Calculated properties

Ba- and W-codoped o-Hf0.5Zr0.5O2 (Pca2₁), Ba at 3.12% and W at 3.12% of the cation sublattice, stress-free, one quasi-random Hf15Zr15BaWO64 cell, uniform polarization reversal through the tetragonal structure by DFT (LDA) (remark: not checked against measurements; the tetragonal structure is no minimum here, so the path may pass by others) => ferroelectric switching barrier 46.3 meV per formula unit, end-point energy difference of the switching path (final minus initial) at fixed dopant arrangement -10.3 meV per formula unit, spontaneous polarisation along c, taken as half the switched charge 55.7 μC/cm²
α-cristobalite SiO2(101) with 4.9 single silanols per nm², N atom (in C6H20N4Ta; bonded to 2 C and Ta; one of 2 alike) of the adsorbed product of the step O-Ta(NMe2)4* + NH3 → O-Ta(NH2)(NMe2)3* + HNMe2 (earlier: Ta(NMe2)5 binds at O-H and loses NMe2 as HNMe2), coverage 0.61 per nm² by r²SCAN ΔSCF on r²SCAN+rVV10 geometries (remark: its lab check passed, but had no case like this; the product may have lower forms) => N 1s core ionization energy (relative to the vacuum level of the surface with no adsorbate, calibrated using one experimental peak) 403.67 eV
amorphous La2Hf2O7 network, reaction La-O + NH3 → La-NH2 + H-O of one molecule with one La-O bond, at one 2.55 Å bond picked as typical, with the attacked La bonded to 8 O, and the leaving O to 1 Hf and 3 La at angles of 101°, 111° and 115° to the bond by rev-vdW-DF2 on r²SCAN+rVV10 geometries (remark: barely checked against measurements; a learned potential made the glass; other bonds change too; probably about 0.2 eV too low, to judge by coupled cluster on molecules; the search is unsure in glasses with a metal; the attacked bond doesn't fully break; a higher saddle may lie on the way) => barrier height from the molecule's lowest-energy configuration adjacent to the bond 0.15 eV
a bilayer of GaSe-type Ga2SSe (S-Ga-Ga-Se from the bottom) on ZrS2 with its upper layer shifted 7/12 of the cell's long diagonal from AbC CaaC stacking, sites lettered from the bottom, anions in capitals, strained to a common lattice, AbC AbbA is at 1/3 by r²SCAN+rVV10 (remark: not checked against measurements) => energy relative to AbC AbbA stacking 17.95 meV per unit cell, interlayer spacing d (between the facing atomic planes) 3.195 angstrom, potential step (top vacuum minus bottom vacuum) 251.2 mV
hydroxylated (-111) surface of monoclinic HfO2 with 2.3 terminal OH/nm² and 2.3 bridging OH/nm², band of the O-H stretch of weakly hydrogen-bonded OH bonded to Hf (one mode per cell) at the reacting site after the step O-H* + RuCp2 → O-Ru(C5H5)* + CpH, 1.3 nm² cell by DFT-PBEsol (remark: not checked against measurements; the product may have lower forms; rough, from few k-points) => infrared intensity per cell, sum of the two in-plane polarizations 280 km/mol
hydroxylated α-Al2O3(0001) (15.3 bridging OH/nm²), band of the antisymmetric Al-O stretch of OH bonded to three Al (mixed with the skeletal bend at Al bonded to six O; one mode per cell) at the reacting site after the step O-SiMe3* + AlMe3 → O-AlMe2* + SiMe4 (earlier: SiMe3(NMe2) binds at O-H and loses NMe2 as HNMe2), 1.4 nm² cell by DFT-PBEsol (remark: not checked against measurements; the product may have lower forms; less sure, as it couples to atoms that were held) => IR intensity per cell with the field normal to the surface 6.6 km/mol
atomic N adsorbed on fluorinated bixbyite In2O3(111), with 10.1 F per nm², coverage 0.56 per nm² by RPBE-D3//r²SCAN+rVV10 (remark: not checked against measurements; the gap nearly closes, so it's sensitive to the cell and method; one of several forms of this termination; a bond of the surface opens) => binding energy to the surface (negative if bound) -1.80 eV, Ead referenced to 0.5 N2 3.26 eV
protolytic elimination of HCl from SiH2ClF + HF to form SiH2F2 in the gas phase by ωB97M-V//ωB97X-D3(BJ) => Eckart tunnelling correction κ for the highest-energy TS at 100 °C 1, Eckart tunnelling correction κ for the highest-energy TS at 200 °C 1, Eckart tunnelling correction κ for the highest-energy TS at 300 °C 1, Eckart tunnelling correction κ for the highest-energy TS at 400 °C 1
amorphous In-Ga-Zn-O (In:Ga:Zn = 2:3:1), O atom (bonded to 1 Ga and 2 Zn; 3.57 Å from the defect) at an O vacancy holding one H (charge -1; as H on metal; the missing O was bonded to 2 In and 1 Ga; nearest metals In at 1.6 Å, Ga at 2.4 Å, In at 2.4 Å, Ga at 2.8 Å and Zn at 3.1 Å) by DFT-r2SCAN (remark: not checked against measurements; a learned potential made the glass; metals trap two of the electrons, and in HSE06 such forms are almost never as stable as charge +1; without the cell's charged background, about 0.2 eV higher per unit of positive charge; with the core hole its sign may differ) => initial-state O 1s core-level shift (CLS) from the mean O binding energy in the defect-free film -0.83 eV, O 1s BE shift (initial state only, same atom, defective minus pristine) -0.19 eV
Al [Fm-3m], Ar trapped at a vacancy by DFT-r2SCAN (remark: not checked against measurements; the small cell strains the interstitial, raising its energy) => log10 of the vacancy concentration per host atom required to trap 50% of the Ar at 100 °C -49.8, log10 of the vacancy concentration per host atom required to trap 50% of the Ar at 400 °C -27.2, log10 of the vacancy concentration per host atom required to trap 50% of the Ar at 800 °C -16.7
one Zr atom on free-standing monolayer 1T-PtS2 with two S vacancies, one in each face and as close as they can be, at the transition state for passing through by r²SCAN+rVV10 => structural deformation energy of the sheet 1.53 eV
InAlP2 [P-4m2, tetragonal], Ni replacing Al (Ni_Al) by DD-RSH-CAM (remark: less sure for a partly filled d or f shell; this method missed its lab check) => E(0/-) - E_VBM 0.12 eV, E_CBM - E(0/-) 2.25 eV
amorphous SiOCN containing 11 atomic percent hydrogen (modeled as Si40O40N18C10H14), reaction Si-O + CH3OH → Si-OCH3 + H-O of one molecule with one Si-O bond, at one 1.64 Å bond picked as typical, with the attacked Si bonded to 2 O and 2 C, and the leaving O to 2 Si at an angle of 120° to the bond by r²SCAN+rVV10 (remark: barely checked against measurements; the glass is a bond-switching model; other bonds change too; probably about 0.2 eV too low, to judge by coupled cluster on molecules; the attacked bond doesn't fully break) => relative TS energy ΔETS (w.r.t. the gas-phase reactant and guest-free glass) 1.95 eV, barrier height from the molecule's lowest-energy configuration adjacent to the bond 2.72 eV
a-InZnO (In:Zn = 1:1), O atom (bonded to 2 In and 2 Zn; 3.25 Å from the defect) at an O vacancy (charge +2; the missing O was bonded to 2 In and 2 Zn; nearest metals In at 2.1 Å, In at 2.2 Å, Zn at 2.4 Å, Zn at 2.7 Å and Zn at 3.3 Å) by DFT-r2SCAN (remark: such values missed their lab check; a learned potential made the glass) => C_Q(¹⁷O) -2.16 MHz, quadrupole asymmetry parameter η 0.33
hydroxylated hexagonal La2O3(0001), with 10.0 OH per nm², surface O atom (bonded to H and La, and to Hf of the adsorbate; donating an H bond to O; 0.2 Å above the adsorbate-free surface's top heavy atom) beside the adsorbed product of the step O-Hf(C5H5)(NMe2)2* + H2O → O-Hf(C5H5)(NMe2)(OH)* + HNMe2 (earlier: HfCp(NMe2)3 binds at O-H and loses NMe2 as HNMe2), coverage 0.83 per nm² by r²SCAN ΔSCF on r²SCAN+rVV10 geometries (remark: its lab check passed, but had no case like this; one of several forms of this termination; the surface is metastable, as it has a lower form; the product may have lower forms; a little less sure, as it converged slowly) => O 1s core ionization energy (relative to the vacuum level of the surface with no adsorbate, calibrated using one experimental peak) 534.48 eV
clean c-TaN(100) with a distorted structure, surface Ta atom (bonded to 5 N, and to Cl and Zr of the adsorbate; 0.5 Å below the adsorbate-free surface's top heavy atom; one of 2 alike) beside intact adsorbed ZrCl4, coverage 0.65 per nm² by r²SCAN+rVV10 (remark: the thin slab distorts; the surface is metastable, as it has a lower form) => minimum bond distance r_min(Ta–N) 2.22 angstrom, longest Ta-N bond distance 2.32 angstrom, Ta–Cl bond length to the adsorbate 2.51 angstrom, Ta–Zr bond length to the adsorbate 2.90 angstrom
gaseous PH2(tBu), name: (tert-butyl)phosphine by binary-encounter-Bethe (BEB) theory on G0W0 levels//ωB97X-D3(BJ) (remark: not checked against measurements) => peak position of the electron-impact ionization cross section 68 eV
amorphous In-Zn oxide (In:Zn = 1:5), O atom (bonded to 1 In and 3 Zn; 3.10 Å from the defect) at an O vacancy holding one H (charge +1; as H on metal; the missing O was bonded to 1 In and 3 Zn; nearest metals Zn at 2.1 Å, Zn at 2.2 Å, Zn at 2.4 Å, In at 2.4 Å and Zn at 3.1 Å) by HSE06 on r²SCAN geometries (remark: such values missed their lab check; a learned potential made the glass) => C_Q(¹⁷O) -3.23 MHz
5-layer WSe2 slab with the stacking sequence AbA BcB AbA BaB AcA, sites lettered from the bottom, anions in capitals by optB86b-vdW (remark: not checked against measurements; sensitive to the choice of valence shells) => interlayer binding energy per interface 24.98 meV/Å²
atomic P adlayer on Al/Ru-terminated RuAl(110), 1.01 nm² cell by optB88-vdW//rev-vdW-DF2 (remark: not checked against measurements; at best metastable in rev-vdW-DF2; a forced packing, past saturation) => average formation energy per adsorbate with respect to PH3 and H2 gases, 17.8 adsorbates/nm² -0.57 eV
a bilayer of GaSe-type GaInS2 (S-In-Ga-S from the bottom) on SnS2 sliding from AbC AccA to AbC BaaB stacking, sites lettered from the bottom, anions in capitals, strained to a common lattice by optB86b-vdW (remark: not checked against measurements) => lattice parameter 3.696 angstrom, change in the vacuum-to-vacuum electric potential difference, top minus bottom -44.1 mV, 2D ferroelectric polarization (half the magnitude of the out-of-plane dipole change per area on switching) 0.195 pC/m, max. interlayer shear stress leaving AbC AccA stacking 353 MPa
tetragonal (P42/nmc) phase of Hf0.5Zr0.5O2 doped with Al on 12.5% of cation sites, with 3.12% of the O sites vacant for charge compensation, clamped to the polar phase's (001) plane at -2% biaxial strain, in its own lowest orientation, one quasi-random Hf14Zr14Al4O62 cell by HSE06 on r²SCAN+rVV10 geometries (remark: not checked against measurements; the tetragonal cell is distorted, and is tetragonal only on average) => computed band gap (counting any defect levels) 5.45 eV
substitutional C on the Si site near the SiO2/4H-SiC(1-100) interface, 1.3 Å into the 4H-SiC from interface 2, at a site bonded to 3 C + 1 O by DFT-r2SCAN (remark: one site in one model; shallow levels aren't counted) => q (stable for all EF in the 4H-SiC gap) 0.00 e
B-Ta2O5, Sn replacing Ta (Sn_Ta) by DD-RSH-CAM (remark: this charge state isn't settled) => off-centre displacement of the Sn atom at charge +1 0.17 angstrom
wurtzite GaN [P63mc], Mn on Ga's site next to P on N's site, charge +2, spin 1, about C3v symmetry, nucleus: P with 1 Mn at 2.16 Å and 3 Ga at 2.27 Å, part of the defect, 2.16 Å from the atom with the most spin by PBEsol on HSE06 geometries => spin density integrated over the atom's Voronoi cell -0.008 electrons
amorphous In-Ga-Zn-O (In:Ga:Zn = 1:1:2), O atom (bonded to 1 Ga and 2 Zn; 3.23 Å from the defect) at an O vacancy holding one H (charge -1; as H on metal; the missing O was bonded to 1 Ga and 2 Zn; nearest metals Zn at 1.6 Å, Ga at 1.7 Å, Zn at 2.1 Å, Zn at 3.2 Å and Ga at 3.3 Å) by HSE06 on r²SCAN geometries (remark: such values missed their lab check; a learned potential made the glass; it may ionize in a larger cell; metals trap two of the electrons, and in HSE06 such forms are almost never as stable as charge +1) => C_Q(¹⁷O) 4.92 MHz
Si(100)(2×1) with 0.5 ML OH and 0.5 ML H paired on each dimer, with OH confined to one side of the row, O atom (in a molecule with no bond to the surface; bonded to S; accepting an H bond from O; one of 2 alike) of intact adsorbed MeSO3H, coverage 0.85 per nm² by PBEsol ΔSCF on r²SCAN+rVV10 geometries (remark: not checked against measurements; the surface is metastable, as it has a lower form; at best metastable, as a reacted form is lower) => O 1s binding energy shift relative to O bonded to S in gas-phase methanesulfonic acid -1.31 eV
GaP [F-43m, cubic], primary knock-on gallium atom, bonded to 4 P, 144-atom cell at 0 K, kicked about 3° off [111], 3° from pointing at a bonded neighbour, on a line that passes 0.1 Å from the P atom 2.4 Å ahead, one trajectory after a recoil of 14.3 eV by PBEsol on r²SCAN geometries (remark: not checked against measurements) => stored defect energy after relaxation 6.12 eV
the reactant complex of the gas-phase ligand exchange TaHF4 + BH3 → TaH2F3 + BH2F, singlet by PW6B95-D3(BJ)//ωB97X-D3(BJ) (remark: not checked against measurements) => H(298 K) − ΣH(free reactants, 298 K) -159.5 kJ/mol
reaction Mo(N(CH3)2)3* → Mo(N(CH3)2)2* + N(CH3)2* on Mo/Si-terminated tetragonal MoSi2(110) by RPBE//rev-vdW-DF2 (remark: this method puts whole depositions too far uphill) => energy change of the surface reaction, each species adsorbed on its own 0.07 eV
a-SiO2 (low density) containing one interstitial Al atom, charge 0, mean over cells by HSE06 on r²SCAN geometries (remark: not checked against measurements; the glass is a bond-switching model; a saddle is unconfirmed) => migration barrier over 10 Å from the lowest-energy site 1.99 eV
a-InGaO (In:Ga = 1:2), hydroxyl's H at interstitial H (charge +1) by LAK on r²SCAN geometries (remark: such values missed their lab check, which had only other elements; a learned potential made the glass; some sites aren't minima in HSE06; some sites include a lasting rearrangement of the glass) => ²H nuclear quadrupole coupling constant C_Q (mean absolute value, 32 sites) 0.224 MHz, lowest absolute value of C_Q(²H) across 32 sites 0.157 MHz, largest ²H NMR quadrupolar coupling magnitude C_Q in a set of 32 sites 0.288 MHz, site-to-site variation in the absolute ²H quadrupole coupling constant C_Q (1σ, 32 sites) 0.041 MHz, mean abs(C_Q) of ²H over 7 sites where the attached O is coordinated by 2 Ga 0.241 MHz, avg. absolute ²H QCC (C_Q, 7 sites, attached O bonded to 2 In + 1 Ga) 0.196 MHz